DFT results

When CsCrP2Se7 in C2, #5 (at a pressure of 1 GPa) is calculated with HSEsol, the calculated band gap Eg is 1.98 eV.